First-principles data

PBEsol predicts that Mo4MnGaSe8 [F-43m] (under biaxial strain of -3% in the (111) plane) has a volume of 19.7 Å³ per atom.
PBEsol gives Co8Cu [I4/mmm] a volume of 10.5 Å³ per atom.
HISS gives NbP2 [C2/m] (under biaxial strain of -3% in the (010) plane) an energy relative to the unstrained cell of 44.43 meV/atom and a mean in-plane stress, positive in tension of -14.62 GPa.
vdW-DF3-opt1 gives SrLi4P2 [Cmmm] a density of states within about 0.2 eV of the Fermi level of 0.112 states/eV per atom.
SevenNet-l3i5 (machine-learned potential) predicts that Rb2HgSnSe4 [I-42m] (on the lattice of K2HgSnSe4) has a bulk modulus of 22 GPa.
HSE06 predicts that Au4Hg3 [Immm] (remark: doubtful: it relaxed to a cell whose proportions differ from the given one's by over 8%) has an energy of formation of 0.04 eV per atom.
optPBE-vdW gives cubic CoGe (under biaxial strain of +1.5% in the (111) plane) a volume of 12.9 Å³ per atom.
PBEsol+DMFT gives MoCo5PtAl [Amm2] a calculated band gap of 0.00 eV.
rev-vdW-DF2 predicts that ZrPt2S6 [C2/m] ([010] axis strained uniaxially by -1.5%) has an energy relative to the unstrained cell of 2.220 meV/atom and a uniaxial stress, positive in tension of -2.335 GPa.
vdW-DF3-opt2 predicts that HfSnS2Se2 [C2/m] has a density of states within about 0.2 eV of the Fermi level of 0.199 states/eV per atom.
LAK predicts that Sc2FeZn4Ge2 [I4/mmm] has a calculated band gap of 0.00 eV.
r2SCAN gives Ni6ZnPb [P-6m2] an energy of formation of 0.06 eV per atom.
r2SCAN predicts that WNi2 [Cmcm] (+1% biaxial strain in the (001) plane) has a lattice constant a of 2.630 Å, a lattice constant b of 13.56 Å, a lattice constant c of 4.144 Å, a density of 13.54 g/cm³, a mean distance to the nearest neighbour of 2.522 Å and a shortest distance from W to its first shell of neighbours of 2.525 Å.
r2SCAN gives PtCo2 [Fd-3m] (++−− spin pattern) a density of states within about 0.2 eV of the Fermi level of 0.942 states/eV per atom and a largest spin moment on one atom of 1.886 μB.
optB86b-vdW predicts that C7H3IN4 [P21] has a hole mass (harmonic mean over directions) of 2.088 m_e.
TPSSh gives LiAg2TlSe2 [P-3m1] a volume of 22.8 Å³ per atom.
TM gives Ta3Ni4 [I4/mmm] a density of states within about 0.2 eV of the Fermi level of 0.503 states/eV per atom.
r2SCAN gives PuGe2 [C2/c] ([001] axis strained uniaxially by +1.5%) a density of states within about 0.4 eV of the Fermi level of 1.003 states/eV per atom, a largest spin moment on one atom of 5.078 μB, an energy relative to the unstrained cell of 1.010 meV/atom and a uniaxial stress, positive in tension of 0.954 GPa.
PBEsol gives La2Ir3CuGa4 [P-4m2] (-2% biaxial strain in the (110) plane) a density of states within about 0.2 eV of the Fermi level of 0.719 states/eV per atom and a mean in-plane stress, positive in tension of -0.920 GPa.
r2SCAN predicts that KNaBi2Ti4O12 [Amm2] has a volume of 12.7 Å³ per atom.
r2SCAN gives CaWO3 [Imma] a density of states within about 0.4 eV of the Fermi level of 0.437 states/eV per atom.
PET-OMat-S (machine-learned potential) gives KTlIn2Cl4 [P2/m] a shear modulus (Hill average) of 6.96 GPa, a Young's modulus (Hill average) of 18.62 GPa, a Poisson's ratio (Hill average) of 0.338, a longitudinal speed of sound in a polycrystal of 2.744 km/s, a transverse speed of sound in a polycrystal of 1.358 km/s and an elastic Debye temperature of 140.3 K.
PBEsol predicts that Ag9InSn2 [P-6m2] (-1.5% biaxial strain in the (0001) plane) has a density of states within about 0.4 eV of the Fermi level of 0.313 states/eV per atom and a mean in-plane stress, positive in tension of -2.786 GPa.
PBEsol+DMFT gives TiCo2Ni [I-4m2] a largest lasting moment of a d shell in the paramagnet of 0.659 μB, a largest instantaneous moment of a d shell of 1.620 μB and a mass enhancement of the quasiparticles of 1.927.